Computed values

compound, system, method, remark, "infrared intensity (per cell, summed over both in-plane directions) [km/mol]"
a-SiO₂ (4.1 OH/nm²), "band of the bend of OH bonded to Hf and Si (mixed with the Si-O stretch of O bonded to Hf and Si; the higher in wavenumber of 2 such; one mode per cell) at the reacting site after the step (O)2HfCl2* + H2O → (O)2HfCl(OH)* + HCl (earlier: HfCl4 binds at O-H and loses Cl as HCl, then the grafted group loses Cl as HCl to another O-H), cell area 1.5 nm²", DFT (PBEsol), "not checked against measurements; one small patch, and a learned potential made the glass; the product may have lower forms; rough, from few k-points", 600